{"formula": "diffusion of S along the fcc Cu Σ5 (310)[001] symmetric tilt GB", "xc": "r2SCAN meta-GGA", "remark": "this method missed its lab check", "activation energy for diffusion along [001] (including any defect formation energy) [eV]": 0.69, "activation energy for diffusion along [1-30] (including any defect formation energy) [eV]": 1.12, "activation energy in the easiest direction minus the bulk value [eV]": -0.78, "Qgb − Qv + E_seg (minimum over directions, E_seg < 0 for segregation) [eV]": -1.81}
{"formula": "N-N bond scission in adsorbed N2 to give 2 N* on Ru(10-15)", "xc": "harmonic transition-state theory on RPBE//rev-vdW-DF2", "log10 k_fwd (s⁻¹) at 200 °C": 7.4, "log10 k_fwd (s⁻¹) at 300 °C": 8.4, "log10 k_fwd (s⁻¹) at 400 °C": 9.1, "log10 of the site-normalized backward rate constant in s⁻¹ at unit coverages, 300 °C": -3.2, "log10 γ at 300 °C, γ = reaction probability per gas-surface collision": -7.5}
{"formula": "CH3O(ads) on Rh(111)", "case": "1.01 nm² surface supercell", "xc": "optB88-vdW//rev-vdW-DF2", "Ē_f per adsorbate (θ = 1.0 nm⁻², zero of energy: CH4(g), H2O(g), H2(g)) [eV]": 0.76, "Ē_f per adsorbate (θ = 3.0 nm⁻², zero of energy: CH4(g), H2O(g), H2(g)) [eV]": 0.79, "Ē_f per adsorbate (θ = 4.0 nm⁻², zero of energy: CH4(g), H2O(g), H2(g)) [eV]": 0.80, "Ē_f per adsorbate (θ = 5.0 nm⁻², zero of energy: CH4(g), H2O(g), H2(g)) [eV]": 0.88, "Ē_f per adsorbate (θ = 6.0 nm⁻², zero of energy: CH4(g), H2O(g), H2(g)) [eV]": 0.90, "Ē_f per adsorbate (θ = 7.0 nm⁻², zero of energy: CH4(g), H2O(g), H2(g)) [eV]": 0.92}
{"formula": "a free-standing (100) film of 8 cation layers cut from tetragonal (P42/nmc) HfO2", "case": "indexed on a 3.6 × 3.6 × 5.2 Å cell, bare", "xc": "r2SCAN+rVV10", "remark": "not checked against measurements; the film left that phase as it relaxed, and what it became depends on the search; the k-mesh can miss a band edge", "ionization energy averaged over both surfaces [eV]": 5.95, "EA (average of both surfaces) [eV]": 1.68, "calculated band gap (counting any surface states) [eV]": 4.26}
{"formula": "SiH3 adsorbed on Mo(110) precovered with 7.1 F per nm²", "case": "1.12 nm² cell", "xc": "rev-vdW-DF2", "remark": "the layer rearranges into a higher form than its reference, and a lower one may exist; an adsorbed state may be short-lived", "closest Si(ads)–Mo(surf) contact [Å]": 2.51, "closest H(ads)–Mo(surf) contact [Å]": 1.84, "longest intra-adsorbate Si-H bond length [Å]": 1.75}
{"formula": "product complex of the gas-phase ligand exchange Cu(acac)2 + AlH(CH3)2 → CuH(acac) + Al(acac)(CH3)2", "case": "doublet; acac: acetylacetonate", "xc": "ωB97X-D3(BJ)", "Al-O bond distance (bond that forms during the reaction) [Å]": 1.91, "MBO(Al–O) for the bond formed during the reaction": 1.04}
{"formula": "wurtzite Al0.83Sc0.17N:O with 12.5% anion-site substitution and 4.17% of cation sites vacant for charge compensation", "case": "unstressed, disorder represented by a single Al38Sc8N42O6 quasirandom cell", "xc": "DFT (PBEsol)", "c-axis longitudinal acoustic velocity with piezoelectric stiffening [km/s]": 9.12}
{"formula": "amorphous InGaZnO4 (cooled at 3 K/ps)", "case": "O atom (of a hydroxyl; neighbours Ga at 2.03 Å (which has 5 O), In at 2.26 Å (6 O), Zn at 2.38 Å (5 O); H at 0.968 Å; 0.97 Å from the defect) at interstitial H (charge +1; as a hydroxyl; nearest metals Ga at 2.5 Å, Zn at 2.7 Å, Zn at 2.7 Å, In at 2.8 Å and Zn at 2.8 Å)", "xc": "LAK ΔSCF on r2SCAN geometries", "remark": "a learned potential made the glass; without the cell's charged background, about 0.2 eV higher per unit of positive charge", "ΔBE(O 1s) relative to the O mean in the defect-free film [eV]": 1.64}
{"formula": "molecular N2 trapped interstitially in an amorphous In/Ga/Zn oxide, In:Ga:Zn = 10:1:1", "case": "cavity-adjacent position occupied in the 0 charge state by molecular N2, with a 2.61 Å In–N bond and the second N uncoordinated by metal, εF at the CBM, chemical potential taken from N2 gas", "xc": "HSE06 hybrid DFT", "remark": "a learned potential made the glass; not checked against measurements; without dispersion; one site in one model", "formation energy at charge 0 [eV]": 1.84}
{"formula": "Nb2InC MAX phase", "sg": "P63/mmc", "xc": "r2SCAN + Boltzmann transport with electron-phonon scattering", "remark": "this method missed its lab check", "electrical resistivity due to phonon scattering at 295 K, current along a [μΩ-cm]": 19.8, "electron-phonon resistivity at 295 K along [001] [μΩ-cm]": 39.3, "phonon-limited electrical resistivity at 295 K from the direction-averaged conductivity [μΩ-cm]": 23.7, "electron mean free path at 295 K, ρλ/ρph [nm]": 6.10}
{"formula": "cubic silver", "sg": "Fm-3m", "case": "vacancy-mediated jump of one Ru solute atom into an adjacent vacant Ag site, migration path of 2.9 Å, initial-to-final site vector (0, 0.5, 0.5) in crystal coordinates", "xc": "r2SCAN meta-GGA", "remark": "not checked against measurements; sensitive to the k-points; not relaxed in its magnetic state", "energy barrier Eb [eV]": 0.87}
{"formula": "H-saturated Si(100)-2×1 (two H per dimer, one on each Si)", "case": "gain peak (mostly the antisymmetric C-H stretch of CH2 bonded to C and Si) in the infrared difference spectrum (after less before, reacting groups only, field normal to the surface, 20 cm-1 line width) of the step Si-H* + Si(nPr)(OMe)3 → Si-Si(nPr)(OMe)2* + MeOH, 1.2 nm² supercell", "xc": "r2SCAN+rVV10", "remark": "not checked against measurements; this method's intensities are noisy on Si and Ge, and weak ones by twofold or more; the product may have lower forms", "per-cell gain in infrared absorption intensity, given as that of one equally tall line [km/mol]": 13}
{"formula": "Br adatom on clean RuAl(110)", "case": "θ = 1.00 nm⁻²", "xc": "r2SCAN+rVV10 in VASP", "remark": "this method missed its lab check", "adsorption energy, negative when adsorption is favourable [eV]": -3.52, "adsorption energy using one-half the total energy of free Br2 as the zero [eV]": -2.37}
{"formula": "tetragonal (P42/nmc) ZrO2 with Mg on 3.12% of the cation sites and compensating vacancies on 1.56% of the O sites", "case": "clamped to the polar phase's (001) plane at -2% biaxial strain, in its own lowest orientation, one quasi-random Zr31MgO63 cell", "xc": "r2SCAN meta-GGA", "remark": "not checked against measurements", "shortest pseudocubic lattice parameter [Å]": 4.969, "intermediate pseudocubic lattice parameter [Å]": 5.129, "largest of the three pseudocubic cell lengths [Å]": 5.171}
{"formula": "wurtzite GaN with Sc on 41.7% of the cation sites, with the dopants filling whole columns along c", "case": "stress-free, Ga28Sc20N48 cell, uniform polarization reversal through the layered hexagonal structure", "xc": "DFT-LDA", "remark": "the same calculation in r2SCAN+rVV10 missed its lab check; real films switch at far lower fields", "intrinsic coercive field from the maximum slope of the switching path, forward [MV/cm]": 14.9, "ideal coercive field from the steepest point of the switching energy profile, backward [MV/cm]": 14.9}
{"formula": "octafluorocyclobutane adsorbed on Si0.5Ge0.5(100), with OH on each dimer's Si and H on its Ge, on alternate sides of the row", "case": "non-dissociative adsorption, θ = 0.82 nm⁻²", "xc": "HSE06-D3//r2SCAN+rVV10", "remark": "not checked against measurements; one random arrangement of the alloy", "adsorption energy, negative when adsorption is favourable [eV]": -0.32}